intermetallic ZrIrPtZn in I4̄m2 | BLYP | density of states within about 0.2 eV of the Fermi level 0.322 states/eV per atom | mean Fermi velocity 6.971 10⁵ m/s
indium palladium antimonide InPd₄Sb₃, (010) thin film, about 11 Å thick (on the ordered crystal's own axes), with Bi for the outermost Sb | r2SCAN meta-GGA (remark: doubtful) | density of states within about 0.2 eV of the Fermi level 0.481 states/eV per atom
Rh4CoNi5 in C2/m, (100) surface, 19.1 Å film | AM05 | density of states within about 0.2 eV of the Fermi level 1.731 states/eV per atom | spin polarisation near the Fermi level -19.62 % | largest spin moment on one atom 1.750 μB
tantalum niobium carbide Ta₄NbC₄ in I4/m, (001) surface, 4.4 Å film | r2SCAN meta-GGA | density of states within about 0.2 eV of the Fermi level 0.469 states/eV per atom
intermetallic CaRhIrSn₂ (100) surface in P4/nmm, 8.8 Å film | vdW-DF3-opt1 | density of states within about 0.2 eV of the Fermi level 0.525 states/eV per atom
intermetallic Y₂Cu₂Ga in C2/c | r2SCAN meta-GGA | density of states within about 0.2 eV of the Fermi level 0.562 states/eV per atom
MgYAl4, (100) film, about 9 Å thick ({11-20} on the underlying hexagonal axes), with Ag for the outermost Mg | HSE06 hybrid DFT | density of states within about 0.2 eV of the Fermi level 0.398 states/eV per atom
intermetallic Y₃Co (100) surface in Pnma, 10.3 Å film | DFT (PBEsol) | density of states within about 0.2 eV of the Fermi level 1.150 states/eV per atom
Sb4 Se3 Te3 (001) surface in Immm, 10.8 Å film | DFT (PBEsol) (remark: doubtful) | density of states within about 0.2 eV of the Fermi level 0.424 states/eV per atom
CoNi2Al4 in R-3m | r2SCAN meta-GGA | density of states within about 0.2 eV of the Fermi level 0.217 states/eV per atom
niobium vanadium silicide NbVSi in Pnma, (001) surface, 15.7 Å film | DFT (PBEsol) | density of states within about 0.2 eV of the Fermi level 0.589 states/eV per atom
β-MoGe2 in I4/mmm, (100) surface, 8.2 Å film | DFT (PBEsol) | density of states within about 0.2 eV of the Fermi level 0.630 states/eV per atom
intermetallic TaAu (101) surface in P4/mmm, 11.8 Å film | r2SCAN+D3(BJ) | density of states within about 0.2 eV of the Fermi level 0.672 states/eV per atom
intermetallic MgAu₄Zn₂Al (101̄0) surface in R3̄m, 6.5 Å film | SG4 | density of states within about 0.2 eV of the Fermi level 0.363 states/eV per atom
intermetallic SrIr₂In₂ (100) surface in P4/nmm, 6.7 Å film | r2SCAN+rVV10 | density of states within about 0.2 eV of the Fermi level 0.551 states/eV per atom
intermetallic Co₂PtPd in P4/mmm | HSE06 hybrid DFT (remark: doubtful: the cells may be in different spin or electronic states, so their differences needn't come from the stated change) | density of states within about 0.2 eV of the Fermi level 0.456 states/eV per atom | spin polarisation near the Fermi level -52.39 % | largest spin moment on one atom 2.411 μB
Cu3Au-type PdCu₃ (311) surface, 4.4 Å film | DFT (PBEsol) (remark: doubtful) | density of states within about 0.2 eV of the Fermi level 0.299 states/eV per atom
lanthanum palladium boride La₂Pd₆B in R3̄m, (0001) surface, 20.5 Å film | optPBE-vdW | density of states within about 0.2 eV of the Fermi level 0.350 states/eV per atom
Ba3Ga2Ge2 in Immm, (010) surface, 5.0 Å film | r2SCAN meta-GGA | density of states within about 0.2 eV of the Fermi level 1.017 states/eV per atom
intermetallic ScHfIr₂, (100) thin film, about 9 Å thick ({110} on the underlying cubic axes), with Pt for the outermost Ir | r2SCAN meta-GGA | density of states within about 0.2 eV of the Fermi level 0.483 states/eV per atom
intermetallic MgAuIn, (110) thin film, about 9 Å thick, with Cu for the outermost Au | HSE06 hybrid DFT | density of states within about 0.2 eV of the Fermi level 0.304 states/eV per atom
scandium platinum silicide ScPt₂Si in Cmcm | vdW-DF-cx | density of states within about 0.2 eV of the Fermi level 0.289 states/eV per atom
tin antimonide SnSb₃ in R3̄m | r2SCAN meta-GGA | density of states within about 0.2 eV of the Fermi level 0.282 states/eV per atom
intermetallic RhPt₂ (001) surface in I4₁/amd, 11.6 Å film | r2SCAN+SOC | density of states within about 0.2 eV of the Fermi level 1.682 states/eV per atom